- metal-to-metal interface of fcc Cu(111) with an interfacial Cl dose of 12 × 10¹⁴ at/cm², stacking from bottom to top, close-packed rows parallel, leads aligned: r²SCAN + Landauer transport (remark: this method missed its lab check on sharp joins of pure metals; an idealized interface; tunneling, so only an order of magnitude) areal resistance 182 fΩ m², average probability of electron reflection 99.5 %, specific Landauer conductance (per unit area) 0.005482 ×10¹⁵ S/m²
- Rh-rich planar antiphase boundary with habit plane (1 0 0) and shift vector 1/2[1 -1 1] in RhAl with the CsCl structure: r²SCAN + Landauer transport (remark: this method missed its lab check on pure metals' clean boundaries) areal resistance 5.34 fΩ m², average probability of electron reflection 71.5 %, specific Landauer conductance (per unit area) 0.1339 ×10¹⁵ S/m²
- hcp-Os(0001)/bcc-Mo(110) interface, bottom-up sequence, lattice matching 15:14 (surface cells), largest strain 0.7%, in-plane rotation of close-packed rows 11° per successive crystal: PBEsol + Landauer transport (remark: the same calculation in r2SCAN missed its lab check; an idealized interface) areal resistance 0.891 fΩ m², average electron reflection coefficient, incident from the bottom Os 57.9 %, average electron reflection coefficient, incident from the top Mo 49.9 %, specific Landauer conductance (per unit area) 0.6046 ×10¹⁵ S/m²
- body-centred cubic Mo(110) / melt-quenched MoO2 / body-centred cubic Mo(110) structure with a MoO2 thickness near 4 Å, 3 small samples computed, value for the lowest in energy, bottom layer written first and top layer last, close-packed atomic rows parallel: r²SCAN + Landauer transport (remark: this method missed its lab check on sharp joins of pure metals; a learned potential made the glass; the film has reacted with the leads) areal resistance 3.69 fΩ m², average probability of electron reflection 81.0 %, specific Landauer conductance (per unit area) 0.2195 ×10¹⁵ S/m²